DFT results

r2SCAN+rVV10 gives one Zr atom on free-standing graphene bearing a double vacancy with 4 rim substitutions alternating between N and O (transition-state structure for through-plane migration across the sheet) (remark: the spin state depends on the k-mesh) a Hirshfeld moment of Zr of 1.10 μB and a net spin moment of 2 μB.